Sn₄PbGeSi₂ (Cm) by HSE06 hybrid DFT → electronic DOS in a window of about ±0.2 eV centered on the Fermi energy 0.041 states/eV per atom
CaF2-type platinum dialuminide by DFT-LDA (remark: without LO-TO splitting) → highest optical phonon frequency at Γ 302 cm-1